- Pt<sub>5</sub>Ni<sub>3</sub>(100) [P4/mmm], half a layer of Ni<sub>2</sub>Pt<sub>2</sub> termination above NiPt<sub>3</sub>: r2SCAN meta-GGA change in distance of the outermost Ni atoms from the slab midplane on relaxation -0.26 angstrom, change in distance of the outermost Pt atoms from the slab midplane on relaxation -0.45 angstrom